| Formula | Symmetry | Functional | Formation energy [eV per atom] | observed |
|---|---|---|---|---|
| CoNi2H4 | P4/mmm | r2SCAN | 0.07 | - |
| Dy5S7 | C2/m | r2SCAN+rVV10 | -2.43 | - |
| Pd2CuZn2Al | P4/mmm | r2SCAN | -0.54 | - |
| L10 ZrHg | P4/mmm | PBEsol | -0.31 | - |
| MgAs2Te4 | R-3m | HSE06+D3 | -0.26 | - |
| As2TeSe2 | C2/m | r2SCAN+rVV10 | -0.09 | - |
| KCaCdAlS4 | Pc | r2SCAN | -1.48 | - |
| W6O15N | P2/m | r2SCAN | -2.15 | - |
| Ir2Pt | Pnma | HSE06 | 0.12 | - |
| B2P2H7F3 | P1 | r2SCAN+rVV10 | -0.96 | - |
| Au10Ga2Al33N35 | P3m1 | r2SCAN | -1.32 | - |
| BiTe2 | P-3m1 | r2SCAN+D4 | -0.09 | - |
| Ge4TeSe3 | R3m | r2SCAN+rVV10 | -0.13 | - |
| Pb2TiO3(TeO3) | R3 | HSE06 | -1.61 | - |
| LiNiRhSb | P4/nmm | PBEsol | -0.43 | - |
| Mo4Al3Ge5 | P3212 | r2SCAN | -0.23 | - |
| SiTe2 | Ibam | r2SCAN | -0.08 | - |
| Be2SiS4 | I-42m | r2SCAN+rVV10 | -1.00 | - |
| Nb5SiSb2 | Pnma | r2SCAN+rVV10 | -0.32 | - |
| La2TeI2 | R-3m | r2SCAN+rVV10 | -1.73 | - |
| Ta2CrCo20B6 | Fm-3m | r2SCAN | -0.20 | - |
| Mg3MoO2N2 | P63/mmc | r2SCAN | -2.04 | - |
| GaAlSi2As2 | P63mc | r2SCAN+rVV10 | -0.30 | - |
| P2O5 | C2/c | r2SCAN | -2.05 | P4O10 (hexagonal, R3c): formation enthalpy -2984 kJ/mol (single crystal, 298.15 K, relative to white phosphorus) |